Computed values

1. OH-terminated α-cristobalite SiO₂(101) with 4.9 single Si-OH groups per nm², loss peak (mostly the O-H stretch of OH bonded to Si) in the infrared difference spectrum (after less before, reacting groups only, field normal to the surface, 20 cm-1 line width) of the step O-SiMe3* + ZrCp(NMe2)3 → O-Zr(C5H5)(NMe2)2* + SiMe3(NMe2) (earlier: SiMe3(NMe2) binds at O-H and loses NMe2 as HNMe2), slab model with a cell area of 1.6 nm²: r²SCAN+rVV10 (remark: such values missed their lab check in r2SCAN+rVV10; the product may have lower forms) band position (harmonic approximation) 3783 cm⁻¹